Sc6C4O(10-1) surface [#12] | r2SCAN | work function: 3.36 eV
Ba2PtAu2 [Cmcm], (131) surface | r2SCAN | work function: 2.68 eV